DFT results

| Compound | System | Theory | Remark | Result |
|---|---|---|---|---|
| *CH2 + *O → *CH + *OH on Rh(100) | - | harmonic transition-state theory on rev-vdW-DF2 | this method missed its lab check on barriers | log10 of the forward rate constant in s⁻¹ (200 °C, per site at unit coverages) 3.9; log10 of the forward rate constant in s⁻¹ (300 °C, per site at unit coverages) 5.3; log10 of the forward rate constant in s⁻¹ (400 °C, per site at unit coverages) 6.4; log10 of the backward rate constant in s⁻¹ (300 °C, per site at unit coverages) -0.6 |
| reaction Ru(chd)(CO)3* → Ru(cyclo[CH2CHCHCHCHCH])(CO)3* + H* on Al-terminated RuAl(100) precovered with 6.2 CH3 per nm² | 1.61 nm² cell, chd: 1,3-cyclohexadiene | harmonic transition-state theory on rev-vdW-DF2 | this method missed its lab check on clean surfaces' barriers; the barrier may be too high, as the path starts above the reactants' lowest state; may be too fast, as any rise to the separated fragments isn't counted | log10 of the forward rate constant in s⁻¹ (200 °C) -11.7; log10 of the forward rate constant in s⁻¹ (300 °C) -7.8; log10 of the forward rate constant in s⁻¹ (400 °C) -5.0; log10 of the reaction probability per collision from the gas (300 °C, if the layer doesn't block it) -20.9 |